Calculated properties

1. Nb4N3 (I4/mmm), W migration by the vacancy mechanism, on Nb's site, paired with a vacancy of Nb: optB86b-vdW on r2SCAN geometries (remark: not checked against measurements) Eb(solute–vacancy), with Eb > 0 for attraction 0.12 eV